Simulation summary

Formula; Space group; Method; Local magnetic moment on Fe [μ_B]; Local magnetic moment on Cr [μ_B]
Cs2FeCrC6N6; Fm-3m; r²SCAN; 0.06; 1.59